{"formula": "SnSiSSe3", "sg": "P3m1", "xc": "r2SCAN+D3(BJ)", "remark": "without LO-TO splitting", "highest zone-center phonon [cm⁻¹]": 446}
{"formula": "ordered LiAl0.5Ga0.5I4", "sg": "C2", "case": "[001] axis strained by +1.5%, remaining dimensions unchanged", "xc": "PBEsol", "remark": "without LO-TO splitting", "highest zone-center phonon [cm⁻¹]": 337}
{"formula": "MoRh2", "sg": "Cmcm", "xc": "PBEsol", "remark": "without LO-TO splitting", "highest zone-center phonon [cm⁻¹]": 248}
{"formula": "CuSiO3", "sg": "Pmma", "case": "+1% isotropic strain within the (001) plane", "xc": "SevenNet-0+D3(BJ) (machine-learned potential)", "remark": "not the ground state; without LO-TO splitting", "highest zone-center phonon [cm⁻¹]": 903}
{"formula": "SnKS3", "sg": "P-1", "case": "-4.5% isotropic strain within the (001) plane", "xc": "PBEsol", "remark": "without LO-TO splitting", "highest zone-center phonon [cm⁻¹]": 469}
{"formula": "TaZr2C3", "sg": "P-3m1", "xc": "HSE06", "remark": "without LO-TO splitting", "highest zone-center phonon [cm⁻¹]": 659}
{"formula": "Al4Ni2ScLa", "sg": "Amm2", "xc": "PBEsol", "remark": "without LO-TO splitting", "highest zone-center phonon [cm⁻¹]": 375}
{"formula": "anatase HfO2", "sg": "I41/amd", "case": "+2% uniaxial strain along [001]", "xc": "r²SCAN", "remark": "without LO-TO splitting", "highest zone-center phonon [cm⁻¹]": 674, "experimental value": "unstrained HfO2 (monoclinic, P21/c): highest zone-centre phonon = 774 cm⁻¹ (highest Raman-active mode, Raman spectroscopy)"}
{"formula": "AlCuMg", "sg": "Cmcm", "xc": "PET-OMAD-S (machine-learned potential)", "remark": "without LO-TO splitting", "highest zone-center phonon [cm⁻¹]": 450}
{"formula": "Ca4Ba3O7", "sg": "Immm", "xc": "SevenNet-0 (machine-learned potential)", "remark": "without LO-TO splitting", "highest zone-center phonon [cm⁻¹]": 450}
{"formula": "Ga2NAs", "sg": "P-4m2", "case": "+1.5% shear strain between [110] and [001]", "xc": "PBEsol", "remark": "without LO-TO splitting", "highest zone-center phonon [cm⁻¹]": 503}
{"formula": "NiPtIrTa", "sg": "I-4m2", "xc": "PET-OMat-S (machine-learned potential)", "remark": "without LO-TO splitting", "highest zone-center phonon [cm⁻¹]": 195}
{"formula": "ordered Ba0.5Ca0.5Te", "sg": "R3m", "xc": "PBEsol", "remark": "without LO-TO splitting", "highest zone-center phonon [cm⁻¹]": 195}
{"formula": "AlGa2BP4", "sg": "Amm2", "case": "uniaxial strain ∥ [010]: -4.5%", "xc": "PBEsol", "remark": "without LO-TO splitting", "highest zone-center phonon [cm⁻¹]": 653}
{"formula": "Sn2SiS2Se4", "sg": "P3m1", "case": "under 3 GPa pressure", "xc": "HSE06+D3", "remark": "without LO-TO splitting", "highest zone-center phonon [cm⁻¹]": 477}
{"formula": "Sn2VS6", "sg": "R-3", "case": "lattice parameters set to ZrSn2S6 values", "xc": "HSE06+D3(BJ)", "remark": "without LO-TO splitting", "highest zone-center phonon [cm⁻¹]": 325}
{"formula": "ordered Mg2PdGa0.5Al0.5", "sg": "P-6m2", "xc": "PBEsol", "remark": "without LO-TO splitting", "highest zone-center phonon [cm⁻¹]": 322}
{"formula": "ordered Sr2LaAl0.5In0.5O", "sg": "I4/mmm", "case": "lattice parameters set to Ca4La2AlInO2 values", "xc": "r²SCAN", "remark": "without LO-TO splitting", "highest zone-center phonon [cm⁻¹]": 431}
{"formula": "ordered TlGaSe1.5Te0.5", "sg": "R3m", "xc": "SevenNet-l3i5+D3(BJ) (machine-learned potential)", "remark": "without LO-TO splitting", "highest zone-center phonon [cm⁻¹]": 260}
{"formula": "AgPd2Sr2", "sg": "Immm", "case": "strained +0.75% in shear between [010] and [100]", "xc": "MACE-MPA-0 (machine-learned potential)", "remark": "without LO-TO splitting", "highest zone-center phonon [cm⁻¹]": 146}
{"formula": "B2 PtAl", "sg": "Pm-3m", "xc": "EAM (force field)", "remark": "without LO-TO splitting", "highest zone-center phonon [cm⁻¹]": 199}
{"formula": "Tl2VF4", "sg": "I4/mmm", "xc": "r²SCAN", "remark": "without LO-TO splitting", "highest zone-center phonon [cm⁻¹]": 462}
{"formula": "ordered In0.4Ga0.6Sb0.6As0.4", "sg": "R3m", "xc": "r²SCAN", "remark": "without LO-TO splitting", "highest zone-center phonon [cm⁻¹]": 247}
{"formula": "VLi3S3Se", "sg": "R3m", "xc": "r²SCAN", "remark": "without LO-TO splitting", "highest zone-center phonon [cm⁻¹]": 524}
{"formula": "TaNa7O6", "sg": "R3", "xc": "r²SCAN", "remark": "without LO-TO splitting", "highest zone-center phonon [cm⁻¹]": 680}
{"formula": "PbZnP2", "sg": "I-42d", "xc": "vdW-DF2", "remark": "without LO-TO splitting", "highest zone-center phonon [cm⁻¹]": 283}
{"formula": "ZrNiCuSi2", "sg": "I-4m2", "xc": "r²SCAN", "remark": "without LO-TO splitting", "highest zone-center phonon [cm⁻¹]": 507}
{"formula": "CdSe", "sg": "R3m", "case": "uniaxial strain ∥ [1-100]: -2%", "xc": "PET-MAD-S 1.6 (machine-learned potential)", "remark": "without LO-TO splitting", "highest zone-center phonon [cm⁻¹]": 199}
{"formula": "AcKSe2", "sg": "R-3m", "case": "on the lattice of AcTlSe2", "xc": "PBEsol", "remark": "without LO-TO splitting", "highest zone-center phonon [cm⁻¹]": 147}
{"formula": "Cu4CaP2", "sg": "R-3m", "case": "+1% isotropic strain within the (0001) plane", "xc": "PET-OMAD-S (machine-learned potential)", "remark": "without LO-TO splitting", "highest zone-center phonon [cm⁻¹]": 297}
{"formula": "K2SCl4", "sg": "I4/mmm", "xc": "SevenNet-l3i5 (machine-learned potential)", "remark": "without LO-TO splitting", "highest zone-center phonon [cm⁻¹]": 304}
{"formula": "AlSr5", "sg": "R32", "xc": "MACE-MPA-0 (machine-learned potential)", "remark": "without LO-TO splitting", "highest zone-center phonon [cm⁻¹]": 128}